Simulation summary

Task: estimate the r²SCAN+rVV10 result for the etch step (*N)2(*NH)SiCl + HF(g) + H2O(g) → (*N)2SiClF + *NH2 + H2O(g) (HF breaking the Si-N back bond (to *NH), with H2O as the proton's relay) on β-Si3N4(0001) with 6.0 Cl and 6.0 NH per nm² (1.50 nm² cell) (remark: the path runs on past a lower adduct).
Answer: length of the new Si-F bond in the product 1.64 Å and length of the new N-H bond in the product 1.01 Å

Q: What does r²SCAN+rVV10 give for the etch step (*O)2(*S)SiF + HF(g) + NH3(g) → (*O)2SiF2 + *SH + NH3(g) (HF breaking the Si-S back bond, with NH3 as the proton's relay; S in place of one of the site's O neighbours) on OH-terminated SiO2(101) (α-cristobalite, single silanols, 4.9 OH nm⁻²) (in-plane cell area of 1.63 nm²)?
A: The length of the new Si-F bond in the product is 1.57 Å and the length of the new S-H bond in the product is 1.34 Å.

Q: What does r²SCAN+rVV10 give for the etch step (*Si)SiF3 → *SiF + SiF2(g) (SiF2 leaving; once the site has reacted with 2 HF) on hydrogen-terminated silicon (110) with one Si-H bond per top-layer atom (in-plane cell area of 1.25 nm²) (remark: may include the relief of strain in an etched pit)?
A: The length of the new Si-F bond in the product is 1.63 Å.

Q: What does r²SCAN+rVV10 give for the etch step (*N)(*O)2Si(NH2) + HF(g) + NH3(g) → (*O)2SiF(NH2) + *NH + NH3(g) (HF breaking the Si-N back bond, with NH3 as the proton's relay) on amorphous Si2N2O with 1.7 × 10¹⁴ NH2/cm², 3.4 × 10¹⁴ OH/cm² and 3.4 × 10¹⁴ NH/cm² (central Si with r(Si–O) = 1.63, 1.64 Å and r(Si–N) = 1.71, 1.72 Å before reaction, scissile bond 1.72 Å, A_cell = 1.18 nm²) (remark: its edge-sharing tetrahedra may be unusually reactive; one patch of a glass that a learned potential made; one site of one small amorphous model; the surface is metastable, as it has a lower form)?
A: The length of the new Si-F bond in the product is 1.61 Å and the length of the new N-H bond in the product is 1.01 Å.

Q: What does r²SCAN+rVV10 give for the etch step (*Ge)(*GeF)(*Si)SiF + F(g) → (*GeF)(*Si)SiF2 + *Ge• (F• breaking the Si-Ge back bond, from the Si side) on Si0.5Ge0.5(100)-2×1 capped with one F per dimer atom (one Si at the site coordinated before the step to F at 1.59 Å, Si at 2.36 Å and Ge at 2.39 and 2.47 Å, 1.22 nm² simulation cell) (remark: its electronic state is in doubt; one random arrangement of the alloy)?
A: The length of the new Si-F bond in the product is 1.59 Å.